Simulation summary

1. CsGaS2 (R-3m), on the lattice of CsScS2: r2SCAN (remark: without LO-TO splitting) highest zone-center phonon 283 cm⁻¹
2. tetragonal Ru-Cu-Ni compound Ru₂CuNi (P4mm, no. 99): PBEsol (remark: without LO-TO splitting) highest zone-center phonon 260 cm⁻¹
3. rhombohedral Hf-W-Mn compound Hf₂W₃Mn (R3̄m, no. 166): MACE-MPA-0 (machine-learned potential) (remark: without LO-TO splitting) highest zone-center phonon 262 cm⁻¹
4. Xe (P63/mmc), at 1.5 GPa: HSE06+D3 (remark: without LO-TO splitting) highest zone-center phonon 63 cm⁻¹
5. AlInSi2S6 (Cm): HSE06+D3(BJ) (remark: without LO-TO splitting) highest zone-center phonon 604 cm⁻¹
6. Ga4Al3P4As3 (R3m): MACE-MPA-0 (machine-learned potential) (remark: without LO-TO splitting) highest zone-center phonon 427 cm⁻¹
7. tetragonal yttrium palladium germanide YPd₂Ge₂ (I4/mmm, no. 139), uniaxial [100] strain of +0.5%: HSE06 (remark: without LO-TO splitting) highest zone-center phonon 266 cm⁻¹
8. triclinic cesium tin gallium fluoride CsSnGaF₆ (P1, no. 1): PET-MAD-S 1.6+D3(BJ) (machine-learned potential) (remark: doubtful: this method may have relaxed the cell to another structure than the given one; without LO-TO splitting) highest zone-center phonon 567 cm⁻¹
9. orthorhombic ordered ZnSe₀.₂₅Te₀.₇₅ (Pmm2, no. 25): PBEsol (remark: without LO-TO splitting) highest zone-center phonon 207 cm⁻¹
10. tetragonal Cu₂AlBSe₄ (I4̄, no. 82): r²SCAN+D4 (remark: without LO-TO splitting) highest zone-center phonon 546 cm⁻¹
11. tetragonal barium lutetium telluride BaLuTe₂ (P4/mmm, no. 123): MACE-MPA-0 (machine-learned potential) (remark: without LO-TO splitting) highest zone-center phonon 157 cm⁻¹
12. cubic titanium manganese rhodium silicide TiMnRhSi (F4̄3m, no. 216): HISS (remark: without LO-TO splitting) highest zone-center phonon 325 cm⁻¹